DFT results

self-supported h-BN sheet one atomic layer thick, one impact of a neutral 5 eV F atom, incident along the normal, aimed at a point 0.1 Å from the highest B atom, on a line that passes 0.10 Å from B at the top and 1.38 Å from N at the top, slab at 0 K, at the moment of the greatest force on the projectile; RPBE on r2SCAN geometries (remark: not checked against measurements; one trajectory, not a mean); relative potential energy (reference: substrate at rest, projectile far from the surface): 3.68 eV